Calculated properties

Crystal & Symmetry & Theory & Formation energy [eV per atom] \\
\hline
LiMgPtAs & F-43m & GGA-PBEsol & -0.6 \\
Ga3AsSb2 & Cm, No. 8 & r²SCAN & 0.1 \\